Computed values

Q: What does rev-vdW-DF2 give for O₂ on the Mo/Si-terminated (110) surface of tetragonal MoSi₂ (remark: this method missed its lab check on binding energies; some starts fell apart, so it may be short-lived)?
A: The harmonic free energy of adsorption at 10 Pa (200 °C) is -1.57 eV, the harmonic free energy of adsorption at 10 Pa (300 °C) is -1.32 eV and the harmonic free energy of adsorption at 10 Pa (400 °C) is -1.08 eV.